reaction Al(CH2CHCH2)(N(CH3)2)* → Al(N(CH3)2)* + CH2CHCH2* on Al/Ni-terminated NiAl(110) by rev-vdW-DF2 (remark: this method puts whole depositions too far uphill) → reaction energy with each species adsorbed separately 0.56 eV
SiOCH, modeled as methylated amorphous SiO$_{2}$ with 2.8 Si-CH$_{3}$ and 1.4 OH per nm², reaction Ru(tmm)(CO)3 → Ru(tmm)(CO)2* + CO (Ru(tmm)(CO)3 = tricarbonyl(trimethylenemethane)ruthenium) at a full inhibitor layer of butyltrihydroxysilane (bound by Si(nBu)(OH)3 → SiC4H11O3* + H*; 2.8 per nm²), 1.45 nm² surface unit cell by ωB97M-V//r2SCAN+rVV10 (remark: not checked against measurements; a surface atom is drawn up, over an unknown barrier; one patch of a glass that a learned potential made; the slab may have a lower form) → ΔE$_{rxn}$ (separated reactants → adsorbed products) 0.88 eV, reaction energy to the fully separated products, referenced to the separated reactants 0.89 eV